| Formula | Space group | Case | Method | Remark | Result |
|---|---|---|---|---|---|
| the aqueous cleavage of the Ge-O bond of GeCl3-OGeH3 (a cluster model of GeO2) by water | - | 3 further explicit waters, in pure water, associative path | PBE0-D3(BJ)/SMD//B3LYP-D4 | this method missed its lab check; the change with temperature is unreliable; the vibrations don't confirm a saddle | lg(k/s⁻¹) per bond from Eyring theory in pure H2O at 80 °C 5.2; lg(k/s⁻¹) per bond from Eyring theory in pure H2O at 160 °C 5.0 |
| amorphous In-Ga-Zn-O (In:Ga:Zn = 1:3:6) | - | O atom (neighbours Ga at 1.79 Å (which has 4 O), Zn at 1.89 Å (4 O), Zn at 1.97 Å (5 O)), quenched sample no. 2, free of defects, convolved with a 1 eV broadening function, energies calibrated on the observed peak of ZnO | r2SCAN with a full core hole | such values missed their lab check; a learned potential made the glass | rising-edge energy at 0.25 Mb in the O K-edge absorption spectrum 532.38 eV; absorption-weighted mean photon energy ⟨E⟩ at the O K edge from 528 to 548 eV 538.70 eV; O K-edge XAS peak position (1st of 2 peaks) 535.7 eV; photon energy of O K-edge absorption peak 2 of 2 541.8 eV |
| polar orthorhombic (Pca21) ZrO2 with La on 6.25% of the cation sites and Ta on 6.25% of the cation sites | - | σ = 0, one Zr28La2Ta2O64 SQS supercell, coherent polarization reversal with polar/spacer layer exchange | HSE06 on r2SCAN+rVV10 geometries | not checked against measurements | energy barrier to polarisation reversal, ΔE_b 27.3 meV per formula unit |
| gas-phase reaction ScCp2(NHtBu) → ScCp2 + NHtBu | - | - | a collision-limit estimate on r2SCAN-D4//PBE0-D3(BJ) | not checked against measurements | common logarithm of an upper bound on the high-pressure-limit rate constant in s⁻¹ at 200 °C -16.1; common logarithm of an upper bound on the high-pressure-limit rate constant in s⁻¹ at 300 °C -9.7; common logarithm of an upper bound on the high-pressure-limit rate constant in s⁻¹ at 400 °C -5.2 |
| amorphous SiBCN with 8% H (modelled as Si28B24N54C8H10) | - | reaction B-N + H2O → B-OH + H-N of one molecule with one B-N bond, at one 1.45 Å bond picked for a low transition state, with the attacked B bonded to 3 N, and the leaving N to 1 H and 2 B at angles of 104° and 118° to the bond | r2SCAN on r2SCAN+rVV10 geometries | not checked against measurements; the glass is a bond-switching model; other bonds change too; this glass's gap and easiest reactions may be those of defects | energy of the pre-reaction complex relative to the gas-phase molecule and the bare glass -0.86 eV |
| the gas-phase dissociation HfCp2F2 → HfCp2F + F | - | - | r2SCAN-D4//ωB97X-D3(BJ) | not checked against measurements | bond cleavage energy at 0 K 6.25 eV |
| tetragonal (P42/nmc) ZrO2 with Ti on 6.25% of the cation sites | - | clamped to the polar phase's (111) plane at +2% biaxial strain, in its own lowest orientation, one quasi-random Zr30Ti2O64 cell | HSE06 on r2SCAN+rVV10 geometries | not checked against measurements | calculated electronic band gap (counting any defect levels) 5.1 eV |
| removal of one neutral oxygen atom from gaseous CrO2F2⁻ to leave CrOF2⁻ | - | - | ωB97M-V//ωB97X-D3(BJ) | not checked against measurements; unsure, as CCSD(T) disagrees; the double hybrid and the other functionals disagree | fragmentation energy at 0 K 4.83 eV |
| InGaZnO4 with an amorphous structure | - | Zn atom (bonded to 4 O; 3.48 Å from the defect) at an O vacancy holding one H (charge +1; as H on metal; the missing O was bonded to 3 In; nearest metals In at 2.0 Å, In at 2.1 Å, In at 2.3 Å, Zn at 3.1 Å and In at 3.1 Å) | HSE06 on r2SCAN geometries | such values missed their lab check; a learned potential made the glass | ⁶⁷Zn C_Q 23.6 MHz |
| elementary step cyclo[C(CHCH)CCHCHCH]* + O* -> cyclo[C(CCH)CCHCHCH]* + OH* on the Ir(211) surface | - | - | harmonic transition-state theory on r2SCAN+rVV10//rev-vdW-DF2 | the same calculation in rev-vdW-DF2 missed its lab check on barriers | log₁₀(k_1/s⁻¹), forward step, per site with θ = 1 for each adsorbed reactant, T = 200 °C -10.7; log₁₀(k_1/s⁻¹), forward step, per site with θ = 1 for each adsorbed reactant, T = 300 °C -6.4; log₁₀(k_1/s⁻¹), forward step, per site with θ = 1 for each adsorbed reactant, T = 400 °C -3.4; 300 °C reverse rate constant per site at unit coverages, log10(k/s⁻¹) -8.2 |
| 3C-SiC | F-43m | Pb on Si's site, neutral, 1e20 defects/cm³ | HSE06 (partly with r2SCAN force constants) + T-matrix and Boltzmann transport | the same calculation in r2SCAN missed its lab check; from a small supercell, whose images affect the defect strongly | avg. phonon-defect relaxation rate 1/τ_def (f = 2 THz) 6.3 ns⁻¹; avg. phonon-defect relaxation rate 1/τ_def (f = 3 THz) 280 ns⁻¹; avg. phonon-defect relaxation rate 1/τ_def (f = 4 THz) 390 ns⁻¹; avg. phonon-defect relaxation rate 1/τ_def (f = 6 THz) 67 ns⁻¹; avg. phonon-defect relaxation rate 1/τ_def (f = 8 THz) 62 ns⁻¹; avg. phonon-defect relaxation rate 1/τ_def (f = 12 THz) 68 ns⁻¹ |
| SiO2 (amorphous, dried, strained exposed Si, 1.4 free OH/nm²) | - | reaction O-H* + SiMe3(NMe2) → O-SiMe3* + HNMe2 (SiMe3(NMe2) = (dimethylamino)trimethylsilane), slab cell with a surface area of 1.45 nm² | ωB97M-V//r2SCAN+rVV10 | r2SCAN+rVV10 missed its lab check on barriers; one patch of a glass that a learned potential made; the slab has a lower form | activation energy E_a referenced to the adsorbed state 1.43 eV; apparent barrier (transition state vs. separated reactants) -0.50 eV |
| vacuum-separated HfO2 (111) slab containing 5 cation layers and constructed from the monoclinic structure (space group P21/c) | - | after adsorption of 2 H2O per 49 Å² on each of the two surfaces | r2SCAN+rVV10 | this method missed its lab check | surface energy per unit area (mean of both faces, relative to the crystal and free H2O at 0 K) 0.5 J/m^2; mean H2O uptake energy per molecule, relative to the adsorbate-free film (negative if downhill) -1.839 eV |
| substitutional Cl at a lattice site 0.7 Å below the stepped Mo(321) surface | - | Cl does not stay on-site when relaxed | rev-vdW-DF2 | this method missed its lab check on pure metals; run without spin, though it may be magnetic; metastable, as the impurity lies lower away from the site | substitution energy of Cl for Mo (Cl referenced to gas-phase HCl minus ½ H2, Mo to solid Mo) -0.78 eV; impurity segregation energy, E(this site) − E(same site type 4.0 Å deep) -4.39 eV |
| the gas-phase dissociative electron attachment e⁻ + SrH2 → SrH + H⁻ | - | - | CCSD(T)//ωB97X-D3(BJ) | not checked against measurements | thermodynamic threshold (T = 0 K) 1.66 eV |
| a-InGaO (In:Ga = 1:1) | - | O atom (neighbours Ga at 1.84 Å (which has 4 O), Ga at 1.85 Å (4 O), In at 2.39 Å (4 O); 3.16 Å from the defect) at an O vacancy holding one H (charge -1; as H on metal; the missing O was bonded to 3 In; nearest metals In at 1.6 Å, In at 2.1 Å, Ga at 3.1 Å, In at 3.5 Å and In at 3.6 Å) | r2SCAN | such values missed their lab check; a learned potential made the glass; it may ionize in a larger cell; metals trap two of the electrons, and in HSE06 such forms are almost never as stable as charge +1 | C_Q (e²qQ/h) of ¹⁷O 5.05 MHz; quadrupolar asymmetry parameter η_Q 0.32 |
| wurtzite GaN with Sc on 25% of the cation sites, with the dopants filling whole columns along c | - | stress-free, Ga36Sc12N48 cell | r2SCAN+rVV10 | not checked against measurements | piezoelectrically stiffened longitudinal sound velocity along the c axis 7.52 km s⁻¹ |
| neutral Ga atom interacting with a neutral Ta atom in vacuum | - | lab energies for Ga on stationary Ta, classical scattering off the repulsive wall of the lowest electronic state found | scalar-relativistic r2SCAN | not checked against measurements | cross-section for nuclear stopping at an energy of 139 eV 248 eV Å²; cross-section for nuclear stopping at an energy of 416 eV 476 eV Å²; cross-section for nuclear stopping at an energy of 1385 eV 906 eV Å²; cross-section for nuclear stopping at an energy of 4156 eV 1530 eV Å² |
| a bilayer of WSSe (S-W-Se from the bottom) on WSe2 with its upper layer shifted 5/6 of the cell's long diagonal from AbA AcA stacking | - | sites lettered from the bottom, anions in capitals, strained to a common lattice, AbA BaB is at 1/3 | r2SCAN+rVV10 | not checked against measurements | ΔE_tot w.r.t. AbA BaB stacking 49.12 meV per unit cell; interlayer separation measured between the facing planes of atoms 3.538 Å; Δφ (electrostatic potential in vacuum, above minus below) 656.7 mV |
| bare TiN(100) | - | MoO2Br2 adsorbed on a full inhibitor layer of aniline (bound by aniline → C6H6N* + ½ H2; 4.5 per nm²), 1.78 nm² cell, gas at 10 Pa | transition-state theory on rev-vdW-DF2//r2SCAN+rVV10 | not checked against measurements; it binds more strongly between the inhibitors; its electronic state is in doubt; with estimated vibrations | log10(equilibrium coverage) of the molecularly adsorbed species at 400 °C, as a fraction of sites and with reactions neglected -11.2 |
| reaction Al(C2H5)2(Cp)* → Al(C2H5)2* + (Cp)* on Al/Ir-terminated IrAl(110) | - | - | optB88-vdW//rev-vdW-DF2 | the same calculation in rev-vdW-DF2 missed its lab check | forward activation barrier from the adsorbed reactant 0.61 eV; E_a,app (from the gas-phase reactant) -2.39 eV |
| Li2IrGa | F-43m, No. 216 | - | RPBE + Boltzmann transport with electron-phonon scattering | the same calculation in r2SCAN missed its lab check | phonon-limited electrical resistivity at 295 K 7.42 micro-ohm cm; λ_mfp at 295 K, from ρλ/ρ_e-ph 14.4 nm |
| a single Cu adatom on two layers of pseudomorphic Al on Ru(0001) | - | - | PBEsol | the same calculation in r2SCAN+rVV10 missed its lab check on metal adatoms; the adatom is metastable, as it's lower once it enters or rearranges the surface; the added element's arrangement is assumed | adsorption energy relative to the free atom (negative = bound) -2.765 eV |
| gas-phase reaction WCp2H2 + NH3 → WCpH2(NH2) + CpH | - | - | ωB97M-V//PBE0-D3(BJ) in PySCF | not checked against measurements | 298 K reaction enthalpy 194.5 kJ/mol |
| HfO2:La,Nb (6.25 and 6.25 cat%, respectively) in the monoclinic P21/c phase | - | fully relaxed, single Hf28La2Nb2O64 SQS | HSE06 on r2SCAN+rVV10 geometries | not checked against measurements | calculated electronic band gap (counting any defect levels) 4.5 eV |
| amorphous Si3N4 with 4.3×10¹⁴ cm⁻² NH2 and 4.3×10¹⁴ cm⁻² NH | - | trichloro(cyclopentadienyl)hafnium adsorbed on a full inhibitor layer of acetylacetone (enol) (bound by Hacac + NH2* → C5H7O2* + NH3; 3.4 per nm²), lateral cell area 1.16 nm², under 10 Pa of gas | transition-state theory on r2SCAN+rVV10 | not checked against measurements; one patch of a glass that a learned potential made; the slab has a lower form; with estimated vibrations | log10(equilibrium coverage) of the molecularly adsorbed species at 250 °C, as a fraction of sites and with reactions neglected -5.7 |
| gas-phase dissociative ionization e⁻ + BH2(OSiMe3) → BH(OSiMe3) + H⁺ + 2 e⁻ | - | - | CCSD(T)//ωB97X-D3(BJ) | not checked against measurements | thermodynamic threshold (T = 0 K) 17.95 eV |
| gas-phase negative ion formation via e⁻ + AlHCl → AlH + Cl⁻ | - | - | r2SCAN-D4//ωB97X-D3(BJ) | not checked against measurements | thermodynamic threshold (T = 0 K) 0.42 eV |
| Os | P63/mmc, No. 194 | diffusion of interstitial O, along [001], the fastest diffusion direction, p(H2O) = p(H2) = 1 bar, assuming a dilute solution and no compound formation | r2SCAN+rVV10 + harmonic transition-state theory on rescaled r2SCAN geometries and vibrations | the same calculation in r2SCAN missed its lab check on diffusivities; reaching this path from the most stable site may cost more | common logarithm of the permeability coefficient in atoms per metre per second at 100 °C -66.1; common logarithm of the permeability coefficient in atoms per metre per second at 400 °C -27.7; common logarithm of the permeability coefficient in atoms per metre per second at 800 °C -9.8 |
| dissociative electron attachment to gas-phase Re(O)H yielding ReO⁻ + H | - | - | B2GP-PLYP-D3(BJ)//ωB97X-D3(BJ) | not checked against measurements; a ground state's spin is unsure | thermodynamic threshold (T = 0 K) 1.78 eV |
| ferroelectric LiTaO3 | R3c | La on Li's site | DD-RSH-CAM | - | E_ZPL (hole capture, initial charge +1) 5.88 eV; lattice relaxation energy for hole capture by the +1 charge state 0.86 eV; ⟨ħω⟩ (h⁺ capture, initial q = +1) 87 meV; S (Huang–Rhys, lower bound) for h⁺ capture at q = +1 9.9; classical hole capture barrier (q = +1) 7.30 eV; photoluminescence peak energy for radiative recombination of a valence-band hole with the defect in charge state +1 5.02 eV |
| fluorinated α-Al2O3 (0001) surface with an F coverage of 15.3 nm⁻² | - | reaction Al* + F* + Al(CH3)3(g) → Al(CH3)* + AlF(CH3)2(g) at a top Al atom (originally bonded to 3 O and 3 F), A = 1.37 nm² per surface cell | HSE06-D3(BJ)//r2SCAN+rVV10 | not checked against measurements | reaction energy of the ligand's uptake 0.75 eV |